Compound  Space group  Case  Functional  Remark  Ballistic conductance per width (Fermi level shifted by -0.2 eV) [G₀/nm]  Ballistic conductance per width (Fermi level shifted by -0.1 eV) [G₀/nm]  Ballistic conductance per width (Fermi level shifted by +0.1 eV) [G₀/nm]  Ballistic conductance per width (Fermi level shifted by +0.2 eV) [G₀/nm]
cubic Ir (iridium)  No. 225  freestanding 1.11-nm-thick (111)-oriented thin film, 5 atomic planes, ordered array of 7.8 N adatoms per nm² on the upper surface, at 300 K, current flow in the [10$\bar{1}$] direction  PBEsol + non-self-consistent spin-orbit coupling on rescaled r2SCAN geometries  not checked against measurements  18.1  18.4  17.6  17.1